First-principles data

With RPBE//r²SCAN+rVV10, we obtain for the reaction SiH3CH3(g) → SiH2CH3* + H* (dissociative adsorption) at two bonded surface atoms (bare Si and bare Si) on otherwise H-terminated Si(110) (1.25 nm² supercell) (remark: r2SCAN+rVV10 missed its lab check on barriers) an activation barrier (from the adsorbed state) of 0.37 eV, a transition-state energy (relative to the separated reactants) of 0.47 eV, a reverse barrier of 2.10 eV and an overall barrier (largest rise from any state to a later one) of 0.47 eV. Calculations on the reaction C5H9O2* + H* → tBuCOOH at a full inhibitor layer of pivalic acid (bound by tBuCOOH + OH* → C5H9O2* + H2O; 0.7 per nm²) on methylated amorphous SiO2 (a model of SiOCH), with 2.8 Si-CH3 and 1.4 OH per nm² (1.45 nm² cell) with HSE06-D3(BJ)//r²SCAN+rVV10 (remark: r2SCAN+rVV10 missed its lab check on layers' densities and losses; a lower path may exist; one patch of a glass that a learned potential made; the products lie above the transition state; the saddle may be that of another motion; the slab may have a lower form) yield an activation barrier of 0.94 eV. With HSE06-D3(BJ)//r²SCAN+rVV10, we obtain for the reaction B2H6(g) → BH3* + BH3(g) (dissociative adsorption) at two bonded surface atoms (bare Ge and bare Ge) on otherwise H-terminated Si(110) (1.25 nm² supercell) (remark: r2SCAN+rVV10 missed its lab check on barriers; the products lie above the transition state; the saddle covers only part of the step) an activation barrier (from the adsorbed state) of 1.01 eV, a transition-state energy (relative to the separated reactants) of 0.62 eV and an overall barrier (largest rise from any state to a later one, desorption included) of 1.47 eV. Calculations on the reaction SiH2(g) + CH3* → CH2(SiH3)* (insertion in a surface bond) at a surface Si atom on 4H-SiC(0001) with H on all other sites (H on an adjacent Si, 0.98 nm² surface cell) with r²SCAN+rVV10 (remark: not checked against measurements) yield an activation barrier (from the adsorbed state) of 0.72 eV and a reverse barrier of 2.90 eV. Calculations on the etch step *HfCl2 + HCl(g) → *HfCl2-Cl + H (on 1 O) (HCl splitting its H-Cl bond; once the site has reacted with 2 HCl) on bare m-HfO2(001) surface (1.06 nm² supercell) with r²SCAN+rVV10 (remark: not checked against measurements; no saddle was found; the surface is metastable, as it has a lower form) yield an activation barrier (from the start of the path) of 0.00 eV. With HSE06-D3(BJ)//r²SCAN+rVV10, we obtain for the reaction O-H* + HfCl4 → O-HfCl3* + HCl (first ligand exchange) on OH-terminated amorphous Al2O3 (7.2 OH/nm²) (1.11 nm² supercell) (remark: r2SCAN+rVV10 missed its lab check on barriers; one patch of a glass that a learned potential made; other bonds change too; the saddle may be that of another motion) an activation barrier (from the adsorbed state) of 0.84 eV, a transition-state energy (relative to the separated reactants) of -1.88 eV, a reverse barrier (from an intermediate) of 0.09 eV and an overall barrier (largest rise from any state to a later one, desorption included) of 1.10 eV. Calculations on the reaction N-H* + Ta(NtBu)(NMe2)3 → N-Ta(NHtBu)(NMe2)3* (Ta(NtBu)(NMe2)3 = (tert-butylimido)tris(dimethylamido)tantalum) on amorphous Si3N4 with 4.3 NH2 and 4.3 NH per nm² (1.16 nm² cell) with optB88-vdW//r²SCAN+rVV10 (remark: r2SCAN+rVV10 missed its lab check on barriers; crowded by its periodic images; its edge-sharing tetrahedra may be unusually reactive; one patch of a glass that a learned potential made; the slab has a lower form) yield an activation barrier (from the adsorbed state) of 0.70 eV. With rev-vdW-DF2//r²SCAN+rVV10, we obtain for the reaction N-H* + HfCp(OMe)3 → N-Hf(OMe)3* + CpH (HfCp(OMe)3 = (cyclopentadienyl)trimethoxohafnium) on AlN(0001) with every outermost Al atom capped, 75% by NH2 and 25% by NH3 (surface cell area 1.00 nm²) (remark: r2SCAN+rVV10 missed its lab check on barriers; a lower path may exist; the polar slab has an unscreened field) an activation barrier (from the adsorbed state) of 1.85 eV and a transition-state energy (relative to the separated reactants) of 1.20 eV. Calculations on the reaction CH3* + H* → CH4(g) (recombinative desorption) at two neighbouring top atoms (Ge-CH3 and Ge-H) on otherwise H-terminated Ge(111) (1.25 nm² supercell) with HSE06-D3(BJ)//r²SCAN+rVV10 (remark: r2SCAN+rVV10 missed its lab check on barriers) yield an activation barrier of 2.72 eV and a reverse barrier (from the adsorbed products) of 1.59 eV. With r²SCAN+rVV10, we obtain for the etch step HCl(g) → Cl (on 1 Zr) + H (on 1 O) (HCl splitting its H-Cl bond, starting over Zr and O) on fluorinated monoclinic ZrO2(-111), with 18.0 F per nm² (1.33 nm² cell) (remark: not checked against measurements; a higher saddle may lie on the way; the saddle covers only a later part of the step; the surface is metastable, as it has a lower form) an activation barrier (from the adsorbed state) of 0.95 eV, a transition-state energy (relative to the separated reactants) of 0.57 eV and an overall barrier (largest rise from any state to a later one) of 0.95 eV. Calculations on the reaction C3H9OSi* + H2 → C3H10OSi + H* at a full inhibitor layer of (dimethylamino)trimethylsilane (bound by SiMe3(NMe2) + H* → SiC3H9* + C2H7N; 3.4 per nm²) on a-TiO2 with a surface OH coverage of 4.1 per nm² (surface cell area 1.46 nm²) with ωB97M-V//r²SCAN+rVV10 (remark: r2SCAN+rVV10 missed its lab check on layers' densities and losses; one patch of a glass that a learned potential made) yield an activation barrier (from the adsorbed state) of 1.82 eV, a transition-state energy (relative to the separated reactants) of 1.69 eV, a reaction energy (from the separated reactants to the adsorbed products) of 1.49 eV, a reaction energy (from the separated reactants to the separated products) of 2.05 eV and a desorption energy of the gaseous product of 0.56 eV.